HfFe₂P₂ (space group P-3m1) / r²SCAN / σ_abs/V for a small spherical nanoparticle in water at λ = 400–700 nm: 16 μm²/μm³ / σ_abs/V for a small spherical nanoparticle in water at λ = 700–1350 nm: 5.5 μm²/μm³
ZrNiCu (space group Cmcm) / r²SCAN / σ_abs/V for a small spherical nanoparticle in water at λ = 400–700 nm: 15 μm²/μm³ / σ_abs/V for a small spherical nanoparticle in water at λ = 700–1350 nm: 5.3 μm²/μm³
La3Sc2Ga4 (space group C2/m) / r²SCAN / σ_abs/V for a small spherical nanoparticle in water at λ = 400–700 nm: 19 μm²/μm³ / σ_abs/V for a small spherical nanoparticle in water at λ = 700–1350 nm: 5.2 μm²/μm³
Fe4Rh3 (space group I4/mmm) / r²SCAN / σ_abs/V for a small spherical nanoparticle in water at λ = 400–700 nm: 12 μm²/μm³ / σ_abs/V for a small spherical nanoparticle in water at λ = 700–1350 nm: 3.9 μm²/μm³
CaIrSi₂ (space group Cmcm) / r²SCAN / σ_abs/V for a small spherical nanoparticle in water at λ = 400–700 nm: 22 μm²/μm³ / σ_abs/V for a small spherical nanoparticle in water at λ = 700–1350 nm: 8.0 μm²/μm³
Sc3NiPd2Al3 (space group P-62m) / r²SCAN / σ_abs/V for a small spherical nanoparticle in water at λ = 400–700 nm: 16 μm²/μm³ / σ_abs/V for a small spherical nanoparticle in water at λ = 700–1350 nm: 6.4 μm²/μm³
La₂AlSi₃ (space group Imm2) / r²SCAN / σ_abs/V for a small spherical nanoparticle in water at λ = 400–700 nm: 16 μm²/μm³ / σ_abs/V for a small spherical nanoparticle in water at λ = 700–1350 nm: 6.0 μm²/μm³
Cu₂MgMnS₄ (space group I-42m) / r²SCAN / σ_abs/V for a small spherical nanoparticle in water at λ = 400–700 nm: 7.5 μm²/μm³ / σ_abs/V for a small spherical nanoparticle in water at λ = 700–1350 nm: 27 μm²/μm³
ZnCo₄Se₈ (space group F-43m) / r²SCAN / σ_abs/V for a small spherical nanoparticle in water at λ = 400–700 nm: 18 μm²/μm³ / σ_abs/V for a small spherical nanoparticle in water at λ = 700–1350 nm: 6.9 μm²/μm³
SnSiSe₃ (space group P-31m) / r2SCAN+rVV10 / σ_abs/V for a small spherical nanoparticle in water at λ = 400–700 nm: 8.0 μm²/μm³ / σ_abs/V for a small spherical nanoparticle in water at λ = 700–1350 nm: 2.9 μm²/μm³
Sn₃AsSe₂ (space group C2/c) / r2SCAN+rVV10 / σ_abs/V for a small spherical nanoparticle in water at λ = 400–700 nm: 8.6 μm²/μm³ / σ_abs/V for a small spherical nanoparticle in water at λ = 700–1350 nm: 3.9 μm²/μm³
Ag₅Al₂ (space group Immm) / r²SCAN / σ_abs/V for a small spherical nanoparticle in water at λ = 400–700 nm: 13 μm²/μm³ / σ_abs/V for a small spherical nanoparticle in water at λ = 700–1350 nm: 2.7 μm²/μm³
Mg6Pd2Bi (space group Immm) / r²SCAN / σ_abs/V for a small spherical nanoparticle in water at λ = 400–700 nm: 19 μm²/μm³ / σ_abs/V for a small spherical nanoparticle in water at λ = 700–1350 nm: 3.4 μm²/μm³
Sc2NiGa (space group Fm-3m) / r²SCAN / σ_abs/V for a small spherical nanoparticle in water at λ = 400–700 nm: 14 μm²/μm³ / σ_abs/V for a small spherical nanoparticle in water at λ = 700–1350 nm: 11 μm²/μm³
ScIr3Al2 (space group P4/mmm) / r²SCAN / σ_abs/V for a small spherical nanoparticle in water at λ = 400–700 nm: 15 μm²/μm³ / σ_abs/V for a small spherical nanoparticle in water at λ = 700–1350 nm: 5.8 μm²/μm³
Ti₈ON₇ (space group Fm-3m) / r²SCAN / σ_abs/V for a small spherical nanoparticle in water at λ = 400–700 nm: 44 μm²/μm³ / σ_abs/V for a small spherical nanoparticle in water at λ = 700–1350 nm: 2.8 μm²/μm³
Mn₄Ir₂GaSi (space group P-4m2) / r²SCAN / σ_abs/V for a small spherical nanoparticle in water at λ = 400–700 nm: 9.9 μm²/μm³ / σ_abs/V for a small spherical nanoparticle in water at λ = 700–1350 nm: 3.6 μm²/μm³
LaAg₂GaAl (space group P4/nmm) / r²SCAN / σ_abs/V for a small spherical nanoparticle in water at λ = 400–700 nm: 27 μm²/μm³ / σ_abs/V for a small spherical nanoparticle in water at λ = 700–1350 nm: 5.4 μm²/μm³
NpTe (space group Pm-3m) / r2SCAN+rVV10 / σ_abs/V for a small spherical nanoparticle in water at λ = 400–700 nm: 11 μm²/μm³ / σ_abs/V for a small spherical nanoparticle in water at λ = 700–1350 nm: 7.6 μm²/μm³
Pd₈SnGe₂ (space group C2/m) / r²SCAN / σ_abs/V for a small spherical nanoparticle in water at λ = 400–700 nm: 21 μm²/μm³ / σ_abs/V for a small spherical nanoparticle in water at λ = 700–1350 nm: 5.7 μm²/μm³
ZnZr₄N₃ (space group P6₃/mmc) / r²SCAN / σ_abs/V for a small spherical nanoparticle in water at λ = 400–700 nm: 23 μm²/μm³ / σ_abs/V for a small spherical nanoparticle in water at λ = 700–1350 nm: 4.5 μm²/μm³
Sr₂Pd₃SnGe₄ (space group P-4m2) / r²SCAN / σ_abs/V for a small spherical nanoparticle in water at λ = 400–700 nm: 22 μm²/μm³ / σ_abs/V for a small spherical nanoparticle in water at λ = 700–1350 nm: 6.6 μm²/μm³
SrRhCd2 (space group Cmcm) / r²SCAN / σ_abs/V for a small spherical nanoparticle in water at λ = 400–700 nm: 22 μm²/μm³ / σ_abs/V for a small spherical nanoparticle in water at λ = 700–1350 nm: 5.5 μm²/μm³
Ca₂NiAg (space group Amm2) / r²SCAN / σ_abs/V for a small spherical nanoparticle in water at λ = 400–700 nm: 24 μm²/μm³ / σ_abs/V for a small spherical nanoparticle in water at λ = 700–1350 nm: 6.6 μm²/μm³